Calculated properties

With SevenNet-l3i5 (machine-learned potential), we obtain for Sc3AlN4 (R-3m) an E_form of -1.7 eV atom⁻¹.